substitutional C on the Si site near the SiO<sub>2</sub>/4H-SiC(1-100) interface (interface 1, 5.5 Å deep in SiC (4H polytype), site with C coordination number 4) was studied in TASK (remark: one site in one model; shallow levels aren't counted), where its stable charge across the gap of 4H-SiC equals 0.00 e.